Calculated properties

crystal, symmetry, case, theory, result
GaCuTe2, R3m, -, DFT (PBEsol), unit-cell parameter a 4.250 Å; length of lattice vector c 20.64 Å
CdO, Fm-3m, "O-site P, 1 in 16", DFT (PBEsol), unit-cell parameter a 4.738 Å; average nearest-neighbor distance at the 6-coordinate dopant site 2.507 Å; volumetric strain based on volume per atom 3.301 %